EAM (force field) run on Ag (elemental silver) (I4/mmm, no. 139) (remark: doubtful: the cell is unstable against strain in DFT) finished: elastic stiffness constant C11 = 97.83 GPa, elastic stiffness constant C12 = 114.6 GPa, elastic stiffness constant C13 = 91.75 GPa, elastic stiffness constant C33 = 105.2 GPa, elastic stiffness constant C44 = 43.27 GPa
r²SCAN run on CuAl (Pm-3m, no. 221) (remark: doubtful: the cell is unstable against strain in DFT) finished: elastic stiffness constant C11 = 126.2 GPa, elastic stiffness constant C12 = 137.0 GPa, elastic stiffness constant C44 = 62.62 GPa
PET-OMat-S (machine-learned potential) run on YN2 (Fm-3m, no. 225) (remark: doubtful: the cell is unstable against strain in DFT) finished: elastic stiffness constant C11 = 60.50 GPa, elastic stiffness constant C12 = 145.1 GPa, elastic stiffness constant C44 = 43.04 GPa
r²SCAN run on LaNbS4 (I41/a), on the lattice of LaVS4 finished: elastic stiffness constant C11 = 111.1 GPa, elastic stiffness constant C12 = 68.34 GPa, elastic stiffness constant C13 = 58.39 GPa, elastic stiffness constant C33 = 92.01 GPa, elastic stiffness constant C44 = 13.04 GPa
PET-OMAD-S (machine-learned potential) run on LuCu4 (I4/m, no. 87), fixed LuAg4 cell finished: elastic stiffness constant C11 = 47.27 GPa, elastic stiffness constant C12 = 3.53 GPa, elastic stiffness constant C13 = 20.76 GPa, elastic stiffness constant C33 = 27.67 GPa, elastic stiffness constant C44 = 20.73 GPa
SevenNet-l3i5 (machine-learned potential) run on CuAlOTe (P4/nmm, no. 129) (remark: doubtful: the cell is unstable against strain in DFT) finished: elastic stiffness constant C11 = 149.6 GPa, elastic stiffness constant C12 = 92.83 GPa, elastic stiffness constant C13 = 38.51 GPa, elastic stiffness constant C33 = 160.6 GPa, elastic stiffness constant C44 = -142.6 GPa
PET-OMat-S (machine-learned potential) run on ZrMoSi2C4 (P3m1, no. 156) finished: elastic stiffness constant C11 = 295.4 GPa, elastic stiffness constant C12 = 103.1 GPa, elastic stiffness constant C13 = 110.3 GPa, elastic stiffness constant C33 = 365.1 GPa, elastic stiffness constant C44 = -34.04 GPa
GGA-PBEsol run on AuCd4 (I4/mmm, no. 139) (remark: doubtful: the cell is unstable against strain in DFT) finished: elastic stiffness constant C11 = 51.88 GPa, elastic stiffness constant C12 = 89.01 GPa, elastic stiffness constant C13 = 63.88 GPa, elastic stiffness constant C33 = 79.06 GPa, elastic stiffness constant C44 = -18.40 GPa
SevenNet-0+D3(BJ) (machine-learned potential) run on Hg3Ga2O6 (R-3c, no. 167) finished: elastic stiffness constant C11 = 42.56 GPa, elastic stiffness constant C12 = 31.89 GPa, elastic stiffness constant C13 = 20.20 GPa, elastic stiffness constant C33 = 26.83 GPa, elastic stiffness constant C44 = 1.08 GPa
PET-OMat-S (machine-learned potential) run on CaMgMnGa2 (P4/mmm, no. 123) finished: elastic stiffness constant C11 = 184.3 GPa, elastic stiffness constant C12 = -3.98 GPa, elastic stiffness constant C13 = -5.69 GPa, elastic stiffness constant C33 = 134.2 GPa, elastic stiffness constant C44 = -1.42 GPa
MEAM (force field) run on Mn4Co3Ni (I4/mmm, no. 139) finished: elastic stiffness constant C11 = 272.1 GPa, elastic stiffness constant C12 = 69.61 GPa, elastic stiffness constant C13 = 167.1 GPa, elastic stiffness constant C33 = 186.7 GPa, elastic stiffness constant C44 = 92.88 GPa
SevenNet-0 (machine-learned potential) run on MgPt5Al4 (P4/mmm) finished: elastic stiffness constant C11 = 156.4 GPa, elastic stiffness constant C12 = 156.8 GPa, elastic stiffness constant C13 = 178.6 GPa, elastic stiffness constant C33 = 208.9 GPa, elastic stiffness constant C44 = 25.82 GPa
PET-OMat-S (machine-learned potential) run on Mo8Sn (I4/mmm, no. 139) finished: elastic stiffness constant C11 = 266.0 GPa, elastic stiffness constant C12 = 237.8 GPa, elastic stiffness constant C13 = 161.4 GPa, elastic stiffness constant C33 = 275.5 GPa, elastic stiffness constant C44 = 47.27 GPa
GGA-PBEsol run on Pb3In2O5Se (P4/mmm), on the lattice of Ba3In2O5Se finished: elastic stiffness constant C11 = 96.02 GPa, elastic stiffness constant C12 = 96.71 GPa, elastic stiffness constant C13 = 37.62 GPa, elastic stiffness constant C33 = 58.95 GPa, elastic stiffness constant C44 = -282.3 GPa
SevenNet-l3i5 (machine-learned potential) run on CoCu3Al (I4mm, no. 107) (remark: doubtful: it relaxed to a cell whose proportions differ from the given one's by over 8%) finished: elastic stiffness constant C11 = 115.5 GPa, elastic stiffness constant C12 = 152.1 GPa, elastic stiffness constant C13 = 120.9 GPa, elastic stiffness constant C33 = 216.6 GPa, elastic stiffness constant C44 = 69.91 GPa
PET-OMAD-S (machine-learned potential) run on AlYAu2 (Fm-3m, no. 225) finished: elastic stiffness constant C11 = 125.8 GPa, elastic stiffness constant C12 = 95.21 GPa, elastic stiffness constant C44 = -8.20 GPa